gaseous SiCp(OMe)3 by PBE0-D3(BJ) → dipole moment 1.33 D, energy of the highest occupied molecular orbital -6.34 eV, theoretical H-L gap 5.96 eV, zero-point vibrational energy (ZPVE) 558.6 kJ mol⁻¹, absolute entropy at 298 K (standard state) 514 J/(mol K), strongest infrared absorption peak, harmonic wavenumber 1159 cm^-1
Ru(0001)-p(2×2)-O (θ = 1/4, hcp sites), Ta atom (bonded to 5 Cl, and to O of the surface) of intact adsorbed TaCl5, coverage 0.99 per nm² by r2SCAN on r2SCAN+rVV10 geometries → Bader atomic charge q(Ta) in the electronic ground state 2.36 e, Ta Bader charge (core-hole state, incl. hole charge) 1.89 e, ΔN_Bader of the adsorbate (core-hole state minus ground state, overestimates charge transfer) 1.17
OH- and NH-terminated β-Si3N4(0001) (6.0 OH/nm², 6.0 NH/nm²), dicarbonyl(cyclopentadienyl)(ethyl)ruthenium adsorbed, 1.50 nm² cell by r2SCAN+rVV10 (remark: the slab has a lower form) → shortest distance from the molecule's O to the surface's H 2.10 Å, q_Bader of the adsorbed molecule 0.00 e
amorphous HfO2 surface with an OH density of 6.7 nm⁻², reaction O-H* + HfCl4 → O-HfCl3* + HCl at a full inhibitor layer of benzenethiol (bound by PhSH + OH* → C6H5S* + H2O; 4.2 per nm²), 1.19 nm² cell by optB88-vdW//r2SCAN+rVV10 (remark: not checked against measurements; from a constrained structure, not a true saddle; one patch of a glass that a learned potential made; other bonds change too) → TS energy relative to separated reactants 1.28 eV, Ea from the adsorbed state 1.83 eV, TS energy on the inhibited surface relative to that on the uninhibited surface, each at its best site 2.77 eV
MoO2Cl2* dissociation to MoO2Cl* + Cl* on NH/Mo(110) with 7.1 NH species/nm², 1.12 nm² cell by harmonic transition-state theory on RPBE//rev-vdW-DF2 (remark: the layer has a lower arrangement that the search missed; the layer rearranges into a higher form than its reference, and a lower one may exist; the search may have missed a lower arrangement of the layer; may be too fast, as any rise to the separated fragments isn't counted) → log10 of the reactive sticking coefficient at 300 °C, neglecting site blocking by the layer 0.0
H3PO4-assisted hydrolysis of the Si–N bond in the SiCN cluster model Si(NH2)3-N(CH3)SiH3 in aqueous solution, 3 further explicit waters, etchant at 1 mol/L, associative path by ωB97M-V/C-PCM//B3LYP-D4 (remark: this method missed its lab check; in ωB97M-V/SMD it lies below a neighboring minimum, so is no barrier from that side) → Gibbs energy at 25 °C of transition state 5 (2 hydrogen transfers) with respect to the infinitely separated reactants -17.7 kJ mol⁻¹, Gibbs energy of the seventh transition state relative to the separated reactants (H transfer, 25 °C) -28.3 kJ/mol, Gibbs energy of the eighth transition state relative to the separated reactants (H transfer, 25 °C) -21.4 kJ/mol
hydroxylated α-cristobalite SiO2(101) (single silanols, 4.9 OH/nm²), band of the scissor of NH2 bonded to Hf and N (one mode per cell) at the reacting site after the step O-HfCl3* + N2H4 → O-HfCl2(NHNH2)* + HCl (earlier: HfCl4 binds at O-H and loses Cl as HCl), 1.6 nm² cell by r2SCAN+rVV10 (remark: not checked against measurements; the product may have lower forms) → infrared intensity per cell for polarization perpendicular to the surface 5.9 km/mol
ionizing collision of an electron with a free SiH3OO molecule producing SiH3O + O⁺ + 2e, parent molecule: silylperoxyl radical by r2SCAN-D4//ωB97X-D3(BJ) (remark: not checked against measurements) → thermodynamic energy threshold E_thr at 0 K 16.39 eV
amorphous InGaZnO4, O atom (bonded to 1 In, 1 Ga and 1 Zn; 3.73 Å from the defect) at an O vacancy (charge 0; the missing O was bonded to 1 In and 3 Zn; nearest metals In at 1.5 Å, Zn at 2.0 Å, Zn at 2.1 Å, Zn at 2.2 Å and Ga at 3.9 Å) by r2SCAN meta-GGA (remark: not checked against measurements; a learned potential made the glass; with the core hole its sign may differ) → initial-state ΔBE(O 1s) vs. the O mean in the defect-free film 0.15 eV, O 1s BE shift (initial state only, same atom, defective minus pristine) 0.14 eV
Cu3Al (Pmmn), r2SCAN structure, axes a < c < b by HSE06 + Boltzmann transport with a constant relaxation time (remark: the same calculation in r2SCAN missed its lab check on Hall coefficients for a constant mean free path) → ordinary RH at 295 K (H ∥ a, low-field limit, negative if electron-like) 1.29 ×10⁻¹⁰ m³/C, ordinary Hall coefficient for B ∥ b and ωcτ ≪ 1 at 295 K (RH < 0 for electrons) 0.034 ×10⁻¹⁰ m³/C, ordinary weak-field Hall coefficient at 295 K with the field along the c axis (negative for electron-like carriers) 0.119 ×10⁻¹⁰ m³/C, 295 K ordinary Hall coeff. (low field, avg. over directions, − for electrons, + for holes) 0.482 ×10⁻¹⁰ m³/C
isolated system of one neutral chromium atom and one neutral manganese atom, lowest electronic state found, relative to the separate atoms by scalar-relativistic PBE0 (remark: not checked against measurements) → two-body interaction energy at 1.1 Å separation 28.74 eV, two-body interaction energy at 1.2 Å separation 15.77 eV, two-body interaction energy at 1.3 Å separation 8.864 eV, two-body interaction energy at 1.4 Å separation 5.411 eV, two-body interaction energy at 1.5 Å separation 3.697 eV, two-body interaction energy at 1.6 Å separation 2.829 eV
hydrogen-passivated Si0.5Ge0.5(100)-(2×1) surface with a single H on every dimer atom, reaction Si-H* + HfCl4 → Si-Cl* + HfHCl3, 1.22 nm² cell by optB88-vdW//r2SCAN+rVV10 (remark: r2SCAN+rVV10 missed its lab check on barriers; one random arrangement of the alloy) → Ea from the adsorbed state 1.14 eV, TS energy relative to separated reactants 0.53 eV